First-principles data

RPBE gives a sheet of In2SeS (remark: doubtful) an ionization energy of 5.93 eV.
r²SCAN predicts that a two-dimensional crystal of ordered TiS1.5Se0.5 (uniaxial ε = +2% along the shortest lattice translation) has an ionization energy of 6.62 eV.
HSE gives a two-dimensional crystal of GeSnS2Se2 (+2.4% equibiaxial in-plane strain) an ionization energy of 6.54 eV.
HSE03 predicts that a two-dimensional crystal of gallium(II) sulfide has an ionization energy of 6.69 eV.
LAK predicts that a sheet of Sb6SSe4Te4 (remark: doubtful) has an ionization energy of 5.34 eV.
GGA-PBEsol predicts that a sheet of Sb2Te3 (-1.6% uniaxial strain along a shortest lattice vector) has an ionization energy of 4.90 eV.
rSCAN predicts that a two-dimensional crystal of indium monosulfide has an ionization energy of 6.01 eV.
DFT-LDA predicts that a two-dimensional crystal of cadmium iodide (+3% equibiaxial in-plane strain) has an ionization energy of 6.58 eV.
GGA-PBE predicts that a two-dimensional crystal of AlGa5Se6 (remark: doubtful) has an ionization energy of 5.77 eV.
GGA-PBE predicts that a sheet of BiInSb4Te9 (remark: doubtful: the k-points may have missed a band edge, or a crossing of bands) has an ionization energy of 4.80 eV.
GGA-PBEsol gives a sheet of BiSbS3 (+0.8% biaxial strain in its plane) an ionization energy of 6.28 eV.
HSE06@PBE gives a two-dimensional crystal of GeSb2S4 (remark: doubtful) an ionization energy of 6.23 eV.
SCAN predicts that a two-dimensional crystal of thallium iodide (+1.5% equibiaxial in-plane strain) has an ionization energy of 5.63 eV.
DFT-LDA predicts that a two-dimensional crystal of Ge4NH4Cl (remark: doubtful) has an ionization energy of 4.82 eV.
PBE+D3(BJ) gives a two-dimensional crystal of Zn2PI (remark: doubtful) an ionization energy of 3.94 eV.
LAK predicts that a two-dimensional crystal of WMo2S4TeSe (remark: doubtful) has an ionization energy of 5.32 eV.